Simulation summary

| formula | space group | case | functional | result |
|---|---|---|---|---|
| In2GaP3 | P3m1 | - | MACE-MPA-0 (machine-learned potential) | shear modulus (Hill average) 31.18 GPa; Young's modulus (Hill average) 81.30 GPa; elastic constant C11 115.1 GPa; elastic constant C12 47.20 GPa; elastic constant C13 42.28 GPa; elastic constant C33 128.4 GPa |
| full-Heusler TaFe2Al | - | - | MACE-MPA-0 (machine-learned potential) | bulk modulus 253 GPa |
| BaAgV2F11 | I4/m, tetragonal | - | r2SCAN | largest spin moment on one atom 1.060 μB |
| CsKBr2 | P-3m1, trigonal | (0001) plane strained biaxially by +1.5% | PBEsol | strain normal to the (0001) plane -1.032 % |
| In2AlGaP3As | Amm2, orthorhombic | - | HSE06 | theoretical band gap 1.59 eV |
| Sr2HfSnO6 | P4/mmm, tetragonal | - | PBEsol | density 6.960 g/cm³; mean distance to the nearest neighbour 2.201 Å; lattice constant a 4.087 Å; lattice constant c 8.118 Å; mean distance from the Sn site to its 4 nearest neighbours 2.033 Å |
| La2NiO4 | Fmmm, orthorhombic | - | PBEsol | formation energy -2.73 eV per atom |
| Mn4Al11 | P-1, triclinic | (100) plane strained biaxially by +1.2% | PBE | longest distance from Al to its first shell of neighbours 3.006 Å; strain normal to the (100) plane -0.654 % |